cristobalite-like germanium diselenide in I4̄2d, Pt_Ge; DD-RSH-CAM (remark: a lower state may be missing); PL FWHM (300 K, electron capture, initial charge 0): 0.29 eV
1T-hafnium disulfide, vanadium-on-Hf substitution; hybrid DFT (HSE06) (remark: this method missed its lab check on levels); PL FWHM (300 K, electron capture, initial charge 0): 0.40 eV
zinc-blende AlP in F-43m, Bi on P's site; hybrid DFT (HSE06); PL FWHM (300 K, electron capture, initial charge +1): 0.35 eV
MgZn7Se8 in F-43m, Hf on Zn's site, an ordered alloy, on the 4b site with 4 Se neighbours at a mean 2.47 Å; hybrid DFT (HSE06) (remark: a lower state may be missing); emission linewidth at 300 K for hole capture by the +1 charge state: 0.30 eV
luzonite-type Ga₀.₇₅Al₀.₂₅As, Nb_Al, alloy with an ordered atomic arrangement; hybrid DFT (HSE06); PL FWHM (300 K, electron capture, initial charge +1): 0.19 eV
rutile magnesium fluoride, Agᵢ; DD-RSH-CAM (remark: a lower state may be missing; the guest may have taken a host atom's site; this method missed its lab check on levels); PL FWHM (300 K, electron capture, initial charge +2): 0.94 eV
cubic ordered ZnSe₀.₂₅S₀.₇₅ in P4̄3m, Sn_Zn, alloy with an ordered atomic arrangement; hybrid DFT (HSE06) (remark: a charge may not be stable); emission linewidth at 300 K for hole capture by the 0 charge state: 0.44 eV
c-boron arsenide, Cd_B; hybrid DFT (HSE06) (remark: not converged with the cell's size; not checked against measurements); PL FWHM (300 K, electron capture, initial charge 0): 0.25 eV
C-type Dy2O3, Ru on the Dy site, at the 8a Wyckoff position with 6 O nearest neighbours, average distance 2.28 Å; hybrid DFT (HSE06); emission linewidth at 300 K for hole capture by the 0 charge state: 0.62 eV
cubic ordered In₀.₂₅Al₀.₇₅P in P4̄3m, Sb_In, alloy with an ordered atomic arrangement; hybrid DFT (HSE06); emission linewidth at 300 K for hole capture by the +1 charge state: 0.30 eV
monoclinic As2Se3 in P21/c, vanadium (V, which isn't a vacancy) on As's site, on the 4e site with 3 Se neighbours at a mean 2.42 Å; hybrid DFT (HSE06) (remark: this method missed its lab check on levels); emission linewidth at 300 K for hole capture by the -1 charge state: 0.30 eV